Simulation summary

When the reaction Ir(C2H4)2(Cp)* → Ir(cyclo[CCHCHCHCH])(C2H4)2* + H* on Ir(211) precovered with 7.7 O per nm² (1.82 nm² cell) is calculated with harmonic transition-state theory on RPBE//rev-vdW-DF2 (remark: any barrier to entering the layer is left out; may be too fast, as any rise to the separated fragments isn't counted), the log10 of the reactive sticking coefficient at 300 °C, neglecting site blocking by the layer is -15.2.
We ran harmonic transition-state theory on RPBE//rev-vdW-DF2 on O3(ads) → O2(ads) + O(ads) on Rh(111) at a Cl precoverage of 4.0 nm⁻² (lateral cell area: 1.01 nm²) (remark: a stray imaginary mode, so a lower structure may lie near; any barrier to entering the layer is left out; no saddle was found on the path) and found that its log10 of the reactive sticking coefficient at 300 °C, neglecting site blocking by the layer is 0.0.
We ran harmonic transition-state theory on RPBE//rev-vdW-DF2 on the reaction Ru(CH3)Cp(CO)2* → Ru(cyclo[CCHCHCHCH])(CH3)(CO)2* + H* on Ru(0001) precovered with 10.1 O per nm² (lateral cell area: 1.59 nm²) (remark: any barrier to entering the layer is left out; may be too fast, as any rise to the separated fragments isn't counted) and found that its log10 of the reactive sticking coefficient at 300 °C, neglecting site blocking by the layer is -20.4.
We ran harmonic transition-state theory on RPBE//rev-vdW-DF2 on the reaction AlH3(N(CH3)3)* → AlH3* + N(CH3)3* on Mo(110) precovered with 5.3 Br per nm² (lateral cell area: 1.12 nm²) (remark: the layer rearranges into a higher form than its reference, and a lower one may exist; only an estimate, as no saddle converged; may be too fast, as any rise to the separated fragments isn't counted) and found that its log10 of the reactive sticking coefficient at 300 °C, neglecting site blocking by the layer is -1.4.